B2GP-PLYP-D3(BJ)//ωB97X-D3(BJ) predicts that the gas-phase dissociative ionization e⁻ + SiCl3(OiPr) → SiCl3 + OiPr⁺ (rearranged) + 2 e⁻ (remark: not checked against measurements) has a minimum energy thermochemically required for the reaction at 0 K of 10.73 eV.

r2SCAN-D4//ωB97X-D3(BJ) gives the dissociative (e,2e) ionization of gas-phase Cu(C2H4) to Cu⁺ and neutral C2H4 (remark: not checked against measurements) a minimum energy thermochemically required for the reaction at 0 K of 8.73 eV.

PBE0-D3(BJ)//ωB97X-D3(BJ) predicts that the gas-phase dissociative ionization e⁻ + Zr(OiPr) → Zr + OiPr⁺ (rearranged) + 2 e⁻ (remark: not checked against measurements; an atom's spin-orbit lowering may be too small) has a minimum energy thermochemically required for the reaction at 0 K of 10.47 eV.

r2SCAN-D4//ωB97X-D3(BJ) predicts that the gas-phase dissociative ionization e⁻ + Mo(NtBu)(OH)2 → Mo(OH)2⁺ + NtBu + 2 e⁻ (remark: not checked against measurements; a ground state's spin is unsure) has a minimum energy thermochemically required for the reaction at 0 K of 11.66 eV.

r2SCAN-D4//ωB97X-D3(BJ) predicts that the reaction SiFCl2(g) + e⁻ → SiCl2(g) + F⁻(g) (remark: not checked against measurements) has a minimum energy thermochemically required for the reaction at 0 K of 1.60 eV.

ωB97M-V//ωB97X-D3(BJ) predicts that the RuH(CO)⁻ + CO⁺ ion-pair channel of gas-phase RuH(CO)2 under electron impact (remark: not checked against measurements; a ground state's spin is unsure) has a minimum energy thermochemically required for the reaction at 0 K of 14.74 eV.

PBE0-D3(BJ)//ωB97X-D3(BJ) predicts that the gas-phase dissociative electron attachment e⁻ + SnCp → Sn + Cp⁻ (remark: not checked against measurements; an atom's spin-orbit lowering may be too small) has a minimum energy thermochemically required for the reaction at 0 K of 0.67 eV.

B2GP-PLYP-D3(BJ)//ωB97X-D3(BJ) predicts that the F⁻ + SiClI2⁺ ion-pair channel of gas-phase SiFClI2 under electron impact (remark: not checked against measurements) has a minimum energy thermochemically required for the reaction at 0 K of 10.20 eV.

B2GP-PLYP-D3(BJ)//ωB97X-D3(BJ) predicts that the reaction RuH2(CO)3(g) + e⁻ → RuH(CO)3(g) + H⁻(g) (remark: not checked against measurements) has a minimum energy thermochemically required for the reaction at 0 K of 2.43 eV.

ωB97M-V//ωB97X-D3(BJ) predicts that dissociative electron ionisation of an isolated WSCl4 molecule giving neutral WSCl3, Cl⁺ and 2 outgoing electrons (remark: not checked against measurements) has a minimum energy thermochemically required for the reaction at 0 K of 15.75 eV.

CCSD(T)//ωB97X-D3(BJ) gives the reaction Si(CF3)F2(g) + e⁻ → SiF2⁺(g) + CF3(g) + 2e⁻ (remark: not checked against measurements) a minimum energy thermochemically required for the reaction at 0 K of 12.16 eV.

r2SCAN-D4//ωB97X-D3(BJ) predicts that the gas-phase ion-pair formation e⁻ + styrene → Ph⁻ + C2H3⁺ + e⁻ (remark: not checked against measurements) has a minimum energy thermochemically required for the reaction at 0 K of 12.50 eV.

B2GP-PLYP-D3(BJ)//ωB97X-D3(BJ) predicts that the gas-phase electron-impact dissociative ionization GaCl3(PH3) + e⁻ → PH3⁺ + GaCl3 + 2e⁻ (remark: not checked against measurements) has a minimum energy thermochemically required for the reaction at 0 K of 10.45 eV.

r2SCAN-D4//ωB97X-D3(BJ) gives the fragmentation of gaseous P(CF3) into P⁻ and CF3 upon electron attachment (remark: not checked against measurements) a minimum energy thermochemically required for the reaction at 0 K of 1.79 eV.

B2GP-PLYP-D3(BJ)//ωB97X-D3(BJ) predicts that the gas-phase dissociative electron attachment e⁻ + Te(tBu) → Te⁻ + tBu (remark: not checked against measurements) has a minimum energy thermochemically required for the reaction at 0 K of 0.15 eV.

ωB97M-V//ωB97X-D3(BJ) gives the gas-phase dissociative electron attachment e⁻ + InCl2(OPh) → InCl(OPh)⁻ + Cl (remark: not checked against measurements) a minimum energy thermochemically required for the reaction at 0 K of 0.29 eV.